Simulation summary

| Compound | Space group | System | Method | Remark | Average Fe-site bond length (6 nearest neighbors) [Å] |
|---|---|---|---|---|---|
| rutile FeF2 | P42/mnm | on the lattice of MnF2 | DFT (PBEsol) | - | 2.124 |
| MgFeO2 | C2/m | - | DFT (r2SCAN) | not the ground state | 2.161 |